Simulation summary

## gamma-GaSe, +1.5% strain applied along the [11-20] axis
HSE06+D3 results
length of lattice vector c: 24.39 Å
calculated density: 4.905 g/cm^3
mean distance to the closest neighbouring atom: 2.453 Å
shortest Se–X distance (X in the first shell): 2.456 Å
longest Se–X distance (X = first-shell neighbor): 2.468 Å
measured: unstrained GaSe (hexagonal): density 5.03 g/cm³ (300 K); unstrained GaSe (hexagonal, c = 23.86 polytype, R3m): a = 3.74, c = 23.86 Å

## SrBF5 in Pmn21
PBEsol results
median of the optical transition energies: 16.45 eV

## Cr7Ga3 in C2/m, +1.5% strain applied along the [010] axis
PBEsol results
remark: doubtful
magnetization M: 0.25 Bohr magnetons per atom

## ordered Mg0.5Cd0.5Se in P4/mmm
LDA results
C13: 45.01 GPa
C33: 134.9 GPa
C44: 34.75 GPa
Poisson's ratio (Hill): 0.279
isotropic aggregate V_P: 4.629 km s⁻¹
shear sound speed (polycrystalline): 2.565 km s⁻¹

## ZrW2CrN2 in P4mm
MACE-MPA-0 (machine-learned potential) results
bulk elastic modulus: 291 GPa

## Ni2BiSbAs2 in P21, in the unit cell of Pt2BiSbAs2
MS2 results
mean density of states in a window of roughly ±0.4 eV centred on E_F: 0.468 states/eV per atom

## La2Pd2Tl in P4/mbm
WC results
calculated band gap E_g: 0.00 eV

## In5Ga2As7 in R3m
PBEsol results
modulus of rigidity (Hill average): 28.41 GPa
Hill Young's modulus E_H: 73.30 GPa
C11: 99.96 GPa
C12: 39.02 GPa
C13: 33.41 GPa
C33: 111.7 GPa

## ZrTi2Mo in P4/mmm
RPA@r²SCAN results
ΔE_f: 0.02 eV atom⁻¹

## YbGa2P2 in P-3m1
r2SCAN results
remark: without LO-TO splitting
highest Γ-point phonon frequency: 326 cm^-1

## CoAu5 in Cmmm
PET-OMat-S (machine-learned potential) results
remark: not the ground state
bulk elastic modulus: 133 GPa

## Hf7AlC2N2 in Pmm2, (001) biaxial strain, ε = +1.5%
LAK results
mean density of states in a window of roughly ±0.4 eV centred on E_F: 0.436 states/eV per atom

## SnI2O3S2 in P3121
rev-vdW-DF2 results
calculated minimum direct band gap: 1.022 eV

## AuZn2Pb in P4/mmm, in the unit cell of AuZn2Ga
r2SCAN results
mean density of states in a window of roughly ±0.2 eV centred on E_F: 0.286 states/eV per atom
mean magnitude of the group velocity on the Fermi surface: 10.95 10⁵ m/s

## SnAg2SbBi2 in Cm
PBEsol results
mean radius of the first coordination shell around the silver site: 2.959 Å

## Cu2GeO3 in Imm2
r²SCAN+D3(BJ)-ATM results
remark: doubtful: it includes the strain energy of another functional's geometry
ΔE_f: -0.97 eV atom⁻¹